DFT results

DFT (PBEsol) gives the band of the antisymmetric C-H stretch of CH3 bonded to Si (2 modes per cell) at the reacting site after the step SiH3CH3(g) → SiH2CH3* + H* (at the two atoms of one dimer (bare Si and bare Si)) on clean Si0.5Ge0.5(001)-2×1 (2.5 nm² cell) (remark: not checked against measurements; the product may have lower forms; rough, from few k-points) an in-plane infrared intensity Ix + Iy per cell of 4.4 km/mol.